Simulation summary

GGA-PBEsol gives S substituting for Ru at the Σ7 (321)[-111] symmetric tilt grain boundary in CsCl-type RuAl (one segregated atom for every 1.00 nm² of boundary) (remark: not checked against measurements) an E_seg,min (from a substitutional site in bulk RuAl, negative if bound) of -1.45 eV.